Simulation summary

Measurements on TlF3 (Pnma) find a formation enthalpy of -573 kJ/mol (orthorhombic). At the r2SCAN meta-GGA level, TlF3 in #62 shows an energy of formation of -2.0 eV/atom.
According to revTPSS, Ca2NF in #62 has an energy of formation of -2.0 eV/atom.
At the r²SCAN+rVV10 level, Zn2Cd9Hg9Te4S16 in #3 shows an energy of formation of -0.5 eV/atom.
According to r2SCAN meta-GGA, BeHg2Cu5Ge2Te10 in #5 has an energy of formation of -0.2 eV/atom.
At the r2SCAN meta-GGA level, Pt2V4C3 in #164 shows an energy of formation of -0.6 eV/atom.
According to r2SCAN meta-GGA, Sr2AgTcO6 in P21/c has an energy of formation of -2.0 eV/atom.
According to r2SCAN meta-GGA, CuLi2AsS4 in #82 has an energy of formation of -0.7 eV/atom.
According to r2SCAN meta-GGA, RbNdMo2O8 in Pbcn has an energy of formation of -2.6 eV/atom.
At the r2SCAN meta-GGA level, BiAlAgY4Ca in #127 shows an energy of formation of -0.5 eV/atom.
At the r²SCANh level, ThBi3Ge5BO18 in #1 shows an energy of formation of -2.0 eV/atom.
At the r2SCAN meta-GGA level, OsMoB4 in #59 shows an energy of formation of -0.4 eV/atom.
According to r²SCAN+rVV10, In2Si9C9O4 in #156 (spin polarisation off) has an energy of formation of -0.7 eV/atom.
According to r2SCAN meta-GGA, Ta2MgO4 in #58 has an energy of formation of -2.7 eV/atom.
According to r2SCAN meta-GGA, PdNi in #227 has an energy of formation of 0.0 eV/atom.
At the r2SCAN meta-GGA level, Al4Pd2Ni13Ta in #12 shows an energy of formation of -0.4 eV/atom.
According to HSE06 hybrid DFT, In15Y15NaAsO48 in #1 has an energy of formation of -2.5 eV/atom.
According to r2SCAN meta-GGA, Pt6SnBi in I4/mmm has an energy of formation of -0.2 eV/atom.
According to r²SCAN+rVV10, Ti9Cd2Tl2Al2C5 in P-6m2 has an energy of formation of -0.7 eV/atom.
According to r2SCAN meta-GGA, Tl3Os4Zr3Hf3 in #107 has an energy of formation of -0.4 eV/atom.
At the r2SCAN meta-GGA level, AlW2B4 in #71 shows an energy of formation of -0.2 eV/atom.
According to r2SCAN meta-GGA, Sc2GeS in #166 has an energy of formation of -1.5 eV/atom.
According to r2SCAN meta-GGA, Ca15AgIn31GeO64 in R3m has an energy of formation of -2.2 eV/atom.
According to r2SCAN meta-GGA, Ca4La6IrPd39Al10 in Pmm2 has an energy of formation of -0.8 eV/atom.
According to r²SCAN+D4, Al4SbSiTe3 in #12 has an energy of formation of -0.3 eV/atom.